Simulation summary

Task: estimate the r2SCAN+rVV10 result for the (0 1 0) ZrCuGa surface in Pnma (6.2 Å slab).
Answer: calculated band-gap energy 0.00 eV

Q: What does PBEsol+SOC give for the (11-20) Li<sub>2</sub>UN<sub>2</sub> surface in P-3m1 (6.9 Å slab)?
A: The magnetic moment is 0.33 μB per atom.

Task: estimate the PET-MAD-S 1.6 (machine-learned potential) result for La<sub>4</sub>AgZn<sub>2</sub>Al in R-3m.
Answer: heat of formation -0.33 eV per atom

Task: estimate the r2SCAN+SOC result for MoCo<sub>5</sub> in P-62m (remark: doubtful).
Answer: density of states within about 0.2 eV of the Fermi energy 1.006 states/eV per atom, largest on-site spin moment 1.568 μ_B and maximum absolute site-resolved orbital moment m<sub>orb</sub> 0.067 μ_B

Q: What does BLYP give for La<sub>2</sub>Ir<sub>4</sub>InGa<sub>3</sub> in P-4m2?
A: The density of states within about 0.4 eV of the Fermi energy is 0.522 states/eV per atom, the modulus of rigidity (Hill average) is 20.22 GPa, the E<sub>VRH</sub> is 57.15 GPa, the elastic tensor component C<sub>11</sub> is 150.2 GPa, the elastic tensor component C<sub>12</sub> is 81.27 GPa and the elastic tensor component C<sub>13</sub> is 92.84 GPa.

Q: What does PBEsol give for a substitutional vanadium impurity at the tungsten site (site 2 of 2) in WN (tungsten mononitride) in P6<sub>3</sub>mc (1/16 substitution)?
A: The density of states within about 0.4 eV of the Fermi energy is 0.419 states/eV per atom.

Q: What does LDA give for RuFeIr3 in C2/m?
A: The magnetic moment is 0.40 μB per atom.

Q: What does optB88-vdW give for a Va<sub>Te</sub><sup>0</sup> center in HfSeTe in C2/m (36 atoms/cell)?
A: The density of states within about 0.4 eV of the Fermi energy is 0.325 states/eV per atom.

Task: estimate the HSE06+D3(BJ) result for a sheet of CuSe<sub>2</sub>Cl in P2<sub>1</sub>/c (3 layers thick).
Answer: E<sub>vac</sub> − E<sub>VBM</sub> 6.39 eV

Task: estimate the HSE06 result for the (0 0 1) CuGaOS surface in P2<sub>1</sub>/c (5.9 Å slab).
Answer: calculated smallest direct gap 3.385 eV

Task: estimate the optB88-vdW result for the (1 0 0) Ca<sub>2</sub>IrPdZn surface in Imm2 (6.2 Å slab).
Answer: E<sub>vac</sub> − E<sub>F</sub> 2.97 eV

Task: estimate the PBEsol result for the (0 1 0) Co<sub>2</sub>Ni<sub>3</sub>As<sub>2</sub> surface in Ibam (11.0 Å slab).
Answer: magnetic moment 0.28 μB per atom

Task: estimate the r²SCAN result for the (11-20) Cd<sub>3</sub>Hg<sub>2</sub>SeTe<sub>4</sub> surface in R3m (9.1 Å slab).
Answer: EA 4.06 eV

Q: What does PET-OMat-S (machine-learned potential) give for a sheet of Hf<sub>4</sub>VS<sub>8</sub>Se<sub>2</sub> in Cm (1 monolayer) (remark: doubtful: it includes the strain energy of another functional's geometry)?
A: The heat of formation is -1.36 eV per atom.

As measured, bulk V3Al (phase not stated) has a band gap of 0 eV (a metal, no gap).
Task: estimate the HSE06 result for the (1 1 0) V<sub>3</sub>Al surface in P4/mmm (10.8 Å slab).
Answer: calculated band-gap energy 0.00 eV

Q: What does TASK give for a sheet of ScTaO4 in P2/m (2 layers)?
A: The E<sub>vac</sub> − E<sub>VBM</sub> is 8.34 eV.

Task: estimate the BEEF-vdW result for a (10-10) film of Fe6Co5Ni (about 10 Å thick ({211} on the underlying cubic axes), with Ru for the outermost Fe) (remark: doubtful: the cells may differ in a second way, such as a distortion that only some of them made, so their differences needn't come from the stated change).
Answer: E<sub>vac</sub> − E<sub>F</sub> 4.70 eV

Task: estimate the LDA result for the (11-20) Ni<sub>3</sub>Ga<sub>2</sub>Al surface in P-3m1 (8.1 Å slab).
Answer: E<sub>vac</sub> − E<sub>F</sub> 4.91 eV

Q: What does r²SCAN give for the (1 0 1) MgZr<sub>3</sub>Co<sub>2</sub> surface in P4/mmm (11.8 Å slab) (remark: doubtful: it includes the strain energy of another functional's geometry)?
A: The surface formation energy is 1.87 J/m2.

Q: What does HSE06 give for the (11-20) MgY<sub>2</sub>CoO<sub>6</sub> surface in R-3 (10.8 Å slab)?
A: The magnetic moment is 0.20 μB per atom.

Q: What does SevenNet-l3i5 (machine-learned potential) give for an I<sub>Te</sub><sup>0</sup> center in K<sub>2</sub>TeBr<sub>4</sub>I<sub>2</sub> in I4/m (36 atoms per supercell, pure elements as reference)?
A: The formation energy E<sub>f</sub> is 1.94 eV.

Q: What does PBEsol give for a Pd<sub>Ni</sub> center (4-fold site) in Ca<sub>2</sub>RhNi<sub>3</sub>Sb<sub>4</sub> in C222 (1/9 substitution)?
A: The density of states within about 0.4 eV of the Fermi energy is 0.577 states/eV per atom.

Task: estimate the r²SCAN result for W<sub>2</sub>Ru<sub>6</sub>SiGe<sub>3</sub> in I4mm.
Answer: mass density 12.28 g cm⁻³, mean NN distance 2.570 Å, cell parameter a 4.126 Å, cell length c 19.38 Å, Si–neighbour distance averaged over the 8 closest atoms 2.535 Å and Ge–neighbour distance averaged over the 8 closest atoms 2.559 Å

Task: estimate the optPBE-vdW result for the (0 0 1) TlFeBr<sub>3</sub> surface in Pnma (7.5 Å slab) (remark: doubtful: it includes the strain energy of another functional's geometry).
Answer: surface formation energy 0.23 J/m2